Simulation summary

HSEsol run on schafarzikite (FeSb2O4) (remark: the highest of several in any direction) finished: LO phonon at Γ = 741 cm⁻¹
r²SCANh run on orthorhombic tritantalum pentanitride (remark: the highest of several in any direction) finished: LO phonon at Γ = 975 cm⁻¹